DFT results

According to PBEsol, a neutral Cs vacancy (VCs) in C15 Bi2Cs (Cs-rich case, periodic cell with 24 atoms) (remark: doubtful) has a formation energy of 1.9 eV.
At the HSE06@PBE level, the (001) face of alpha-cristobalite germanium dioxide (9.1 Å thick film) shows an IP of 9.5 eV.
According to PBEsol, the (010) face of triclinic ordered In0.75Ga0.25Te (#2) (7.0 Å thick film) has a workfunction of 4.4 eV.
At the HSE06 level, a neutral Al vacancy (VAl) (site 3 of 4) in kyanite (Al2SiO5) (32-site supercell) shows a calculated largest energy gap near the Fermi level of 5.101 eV, a calculated energy gap between occupied and unoccupied states of 0.000 eV, a total magnetization of the cell of 3 Bohr magnetons and a maximum spin magnetic moment on a single atom of 0.470 Bohr magnetons. Experiment gives undoped Al2SiO5 (kyanite, P-1) a band gap of 9.4 eV (300 K, normal-incidence specular reflectance).
According to r2SCAN, a neutral As vacancy (VAs) (site 4 of 6) in monoclinic Al5GaAs6 (#8) (36-site supercell, all Δμ = 0 relative to the elemental phases) (remark: doubtful) has a formation energy of 4.0 eV.
At the PBE level, Ge on the Si site (GeSi) (site 2 of 4) in rhombohedral ordered Sn0.2Si0.8C (#160) (sublattice concentration 1/12) shows a calculated energy gap between occupied and unoccupied states of 0.897 eV.
According to rev-vdW-DF2, monoclinic AlPN2 (#12) has a calculated Eg (direct) of 1.647 eV.
At the PET-OMat-S (machine-learned potential) level, the (100) face of tetragonal NbTi3N4 (#139) (8.6 Å thick film) shows a specific surface energy of 1.0 J m-2.
At the GFN1-xTB (tight binding) level, tetragonal B2AsN (#115) shows a polycrystalline shear modulus in the Voigt-Reuss-Hill approximation of 168.2 GPa, a Hill-averaged Young's modulus of 401.6 GPa, an excess enthalpy over a mechanical mixture of F-43m BAs and F-43m BN of 631.9 meV/atom, a ν (Hill average) of 0.194, a longitudinal sound velocity vl (polycrystalline) of 9.609 km s⁻¹ and a transverse elastic wave velocity in the polycrystal of 5.919 km s⁻¹.
At the MACE-MPA-0 (machine-learned potential) level, the (110) face of B2 ZnTi (#221) (13.1 Å thick film) shows a specific surface energy of 1.6 J m-2.
According to WC, neutral rhenium on the sulfur site in ReSTe (#119) (24-atom host supercell, chemical potentials taken from the elemental phases) (remark: doubtful: it includes the strain energy of another functional's geometry) has a formation energy of 5.6 eV.
At the PBE+D3(BJ) level, a freestanding sheet of rhombohedral ordered InSe0.5S0.5 (#160) (2 monolayers) shows an energy of cleavage of 0.3 J m-2.